Within TASK, V_Si near the SiO₂/Si₀.₇₅Ge₀.₂₅(001) interface (Si₀.₇₅Ge₀.₂₅ strain-relaxed) (1.2 Å into the Si0.75Ge0.25 from interface 1, at a site bonded to 1 Ge + 1 O + 2 Si) (remark: one site in one model; one charge is only metastable; includes a wider rearrangement of the stack; the carrier is trapped on other atoms nearby; its rebonding leaves an atom further out short of a bond; the same calculation in HSE06 missed its lab check) is found to have a transition level above valence band of Si0.75Ge0.25 (+2/+1) of -2.01 eV and a transition level above valence band of Si0.75Ge0.25 (+1/0) of -0.28 eV. Cu on Si's site near the interface of pseudomorphic Si0.75Ge0.25 on Si(001) (2.0 Å into the Si₀.₇₅Ge₀.₂₅ from interface 1, site bonded to 4 Si) was studied in HSE06 (remark: one site in one model; one charge is only metastable), where its transition level above valence band of Si0.75Ge0.25 (+1/0) equals -0.05 eV, its transition level below conduction band of Si0.75Ge0.25 (+1/0) equals 0.96 eV, its transition level above valence band of Si (+1/0) equals 0.21 eV, its transition level below conduction band of Si (+1/0) equals 0.92 eV, its transition level above valence band of Si0.75Ge0.25 (-2/-3) equals 1.08 eV and its transition level below conduction band of Si0.75Ge0.25 (-2/-3) equals -0.16 eV. Within HSE06, a near-interface V_Si for HfO₂/SiO₂ on Si₀.₇₅Ge₀.₂₅(001) with the in-plane lattice constant of Si (interface 4 (lower Si₀.₇₅Ge₀.₂₅ (001) vs SiO₂), 1.6 Å into Si₀.₇₅Ge₀.₂₅, site with 4 Si bonds) (remark: one site in one model; one charge is only metastable; the defect moves or rebonds away from this site; includes a wider rearrangement of the stack; not converged with the cell's size; this method missed its lab check) is found to have a transition level above valence band of Si0.75Ge0.25 (+1/0) of -0.39 eV, a transition level below conduction band of Si0.75Ge0.25 (+1/0) of 1.30 eV, a transition level above valence band of amorphous HfO2 (+1/0) of 3.11 eV, a transition level below conduction band of amorphous HfO2 (+1/0) of 2.45 eV, a transition level above valence band of amorphous SiO2 (+1/0) of 3.68 eV and a transition level below conduction band of amorphous SiO2 (+1/0) of 3.80 eV.